| crystal | space group | case | method | result | expt. |
|---|---|---|---|---|---|
| perovskite magnesium metagermanate | - | - | DFT (PBEsol) | onset of strong absorption (10 per μm) 4.077 eV; reflectance at 589 nm 12.37 %; refractive index at 589 nm 2.085; extinction coefficient at 589 nm 0.000; refractive index at 193 nm 2.118; extinction coefficient at 193 nm 0.637 | MgGeO3 (phase not stated): refractive index 1.759 (at 589 nm, greatest principal value) |
| TaAsS | P4/nmm | - | r2SCAN meta-GGA | density of states within about 0.2 eV of the Fermi level 0.664 states/eV per atom | - |
| Ga₄Al₃NAs₆ | R3m, rhombohedral | - | DFT (PBEsol) | volume 21.2 Å³ per atom | - |
| Hf₂NiCu₃AlGa | P3m1, trigonal | under biaxial strain of +0.75% in the (0001) plane | DFT (PBEsol) | density of states within about 0.4 eV of the Fermi level 0.428 states/eV per atom; energy relative to the unstrained cell 1.503 meV/atom; mean in-plane stress, positive in tension 2.303 GPa | - |